Sn2AsBr (Pmn21), +1% biaxial strain in the (010) plane by rev-vdW-DF2 (remark: doubtful) -> mean electron effective mass 0.21 m_e
Ba2ZrTiO6 (I4/mmm), on the lattice of Ba2ZrPbO6 by rev-vdW-DF2 -> mean electron effective mass 0.66 m_e
Mg$_2$CdZn$_2$O$_5$ (R3m), +3% strain along the [0001] axis, no transverse cell relaxation by r2SCAN -> mean electron effective mass 0.26 m_e
Cd$_6$ZnSTe$_6$ (Cm), +1% biaxial (100) strain at constant perpendicular cell length by PBEsol -> mean electron effective mass 0.06 m_e
Cd$_5$HgS$_3$Se$_3$ (P3m1) by revPBE -> mean electron effective mass 0.06 m_e
Sn3ZnO4 (R3m) by rev-vdW-DF2 -> mean electron effective mass 0.64 m_e
orthorhombic CaTiO3 (Pnma) by r2SCAN -> mean electron effective mass 0.77 m_e
ScYSi$_2$O$_7$ (C2) by LDA -> mean electron effective mass 1.87 m_e
In$_2$AlN$_3$ (Cmc2$_1$), +2.25% biaxial (100) strain at constant perpendicular cell length by PBEsol+D3 -> mean electron effective mass 0.09 m_e
InGa5N6 (Cm), +3% uniaxial strain along [001] by PBEsol -> mean electron effective mass 0.12 m_e
SnSiC$_2$ (R3m) by LAK -> mean electron effective mass 0.32 m_e
Sn3GeS8 (P2/m) by PBE+D3(BJ) -> mean electron effective mass 0.51 m_e
21R-SiC (R3m), +1.6% (0001) biaxial strain by vdW-DF-C09 -> mean electron effective mass 0.43 m_e; vs measured: unstrained SiC (alpha, wurtzite, P63mc): electron mass 0.6 m_e (300 K)
As$_2$S$_2$Te (I4$_1$md) by r2SCAN+D3(BJ) (remark: doubtful) -> mean electron effective mass 1.34 m_e
beta-Zn$_2$V$_2$O$_7$, +1% (010) biaxial strain by AM05+U -> mean electron effective mass 1.35 m_e
Cu$_2$InGaO$_4$ (P2/m) by PBEsol -> mean electron effective mass 0.47 m_e
TaVMo$_2$O$_{11}$ (R3m) by PBE+D3(BJ) -> mean electron effective mass 0.82 m_e
Sc$_2$GaAl$_3$N$_6$ (P-1) by LAK -> mean electron effective mass 0.44 m_e
K2SnCl6 (P21/c), +2.4% biaxial strain in the (010) plane by TASK -> mean electron effective mass 1.16 m_e
AsPF$_{10}$ (P-1) by PBE+D3 -> mean electron effective mass 1.55 m_e
Ta$_3$NbO$_{10}$ (Pmm2), +4.5% strain along the [001] axis, no transverse cell relaxation by PBE -> mean electron effective mass 0.69 m_e
ZrSiC2 (P3m1), +1.6% biaxial strain in the (0001) plane by r2SCAN -> mean electron effective mass 0.78 m_e
ZrTiSeS$_3$O$_2$, two-dimensional (2D) nanosheet by LDA -> mean electron effective mass 0.54 m_e
Ga$_5$P$_2$As$_3$ (I-4m2) by LDA -> mean electron effective mass 0.07 m_e
SnSiO$_4$ (C2) by GLLB-SC -> mean electron effective mass 0.76 m_e
SnSi5 (P3m1) by rSCAN (remark: doubtful: the gap is so narrow that the bands may be inverted) -> mean electron effective mass 0.28 m_e
W$_2$MoO$_9$ (P-3m1), uniaxially strained by +1.6% along [0001] by PBEsol (remark: doubtful: the gap is so narrow that the bands may be inverted) -> mean electron effective mass 0.22 m_e
GeSiO$_4$ (P2$_1$/c), lattice fixed to that of SnSiO$_4$ by PBEsol -> mean electron effective mass 0.14 m_e
MgZn2S2Se (P3m1) by WC -> mean electron effective mass 0.16 m_e
half-Heusler TaFeSb (F-43m) by GLLB-SC -> mean electron effective mass 0.37 m_e
ferroselite (FeSe$_2$) by r2SCAN -> mean electron effective mass 1.48 m_e
Re$_2$O$_4$Cl$_5$ (P1) by rev-vdW-DF2 (remark: doubtful) -> mean electron effective mass 4.26 m_e